DFT results

Crystal, Space group, System, Theory, Remark, Result
MgScRhIn3, Pmma, -, HISS, -, N(E) within ~0.4 eV of E_F 0.205 states/eV per atom
LuFe2, No. 194, "point defect H_{i}^{0}, supercell of 36 atoms", PBEsol, -, N(E) within ~0.4 eV of E_F 0.979 states/eV per atom; spin polarisation near the Fermi level -2.09 %; total spin magnetic moment of the cell 32.12 μ_B; maximum spin magnetic moment on a single atom 1.706 μ_B
Hf2CSn, R-3m, "V substituting for Hf, 1 in 14", MS1, -, N(E) within ~0.4 eV of E_F 0.489 states/eV per atom
Pb4SSe3, No. 11, -, HSE06, -, shortest interatomic distance 3.004 angstrom
(11-20) Ta3AsP2 surface, No. 187, 6.6 Å thick film, HSE06, -, theoretical electronic band gap 0.2 eV
TiGa2, I41/amd, "(001) surface, 18.1 Å film", HSE06, -, N(E) within ~0.2 eV of E_F 0.278 states/eV per atom
chalcopyrite magnesium germanium arsenide, -, "point defect Se_{Mg}, 1-in-10 replacement", HSE06, -, theoretical max. energy gap near E_F 1.424 eV; theoretical E_LUMO − E_HOMO 1.424 eV
Na2PtI6, No. 148, -, optB86b-vdW, -, theoretical electronic band gap 1.0 eV
MgZnGeSi2O8, Cm, -, PBEsol, -, theoretical electronic band gap 2.4 eV
Sc6Bi3Te2S, No. 12, -, HISS+SOC, -, cell volume per atom 24 A^3/atom
(10-10) ScTiSnN surface, No. 186, 13.7 Å thick film, r2SCAN, -, WF 3.5 eV
(001) Sn4OF6 surface, No. 19, 8.0 Å thick film, r2SCAN, -, surface energy γ 0.2 J m-2
AuAlSe2, I-42d, -, HSE06, -, theoretical electronic band gap 1.2 eV
(110) In2NAs surface, No. 26, 10.1 Å thick film, HSE06, -, theoretical E_g^dir 1.169 eV
zinc-blende aluminum phosphide, -, "point defect Te_{Al}, x_Te = 6.25%", HISS, doubtful, total spin magnetic moment of the cell 0.250 μ_B; maximum spin magnetic moment on a single atom 0.058 μ_B
V4AuCuC2, No. 187, -, r2SCAN, -, cell volume per atom 12 A^3/atom
Ti2MoAl3, -, "(100) surface slab, film thickness ~8 Å, plane indexed on the ordered lattice", LDA, -, WF 4.4 eV
GaAl3N4, No. 115, "point defect v_{Al}^{0} (site 2 of 2), supercell of 32 atoms", r2SCAN, -, mean outward NN displacement Δr around the defect 0.505 angstrom; largest displacement magnitude among host-lattice atoms 0.790 angstrom
Sr3Al11, No. 71, -, LDA, -, N(E) within ~0.4 eV of E_F 0.399 states/eV per atom
(100) TiCo5 surface, No. 65, 5.2 Å thick film, r2SCAN, doubtful, WF 4.2 eV
TiV2NbO8, No. 6, "point defect S_{O} (site 4 of 8), 1-in-16 replacement", r2SCAN, -, unit-cell edge length a 5.685 angstrom; length of lattice vector b 3.694 angstrom; lattice parameter c 9.326 angstrom; average distance from the dopant site to its 3 nearest neighbors 2.493 angstrom; per-atom volume change ΔV/V_0 -3.782 %
Sc3Zn2Ga, No. 164, -, PBEsol, -, N(E) within ~0.4 eV of E_F 0.728 states/eV per atom
Mo3VS3Se5, No. 156, "point defect Fe_{Mo} (site 1 of 3), 1-in-9 replacement", r2SCAN, -, N(E) within ~0.4 eV of E_F 0.294 states/eV per atom; spin polarisation near the Fermi level 23.77 %; total spin magnetic moment of the cell 4.771 μ_B; maximum spin magnetic moment on a single atom 2.022 μ_B
Ag2InGa2Sn3, No. 21, -, PBEsol, -, N(E) within ~0.4 eV of E_F 0.390 states/eV per atom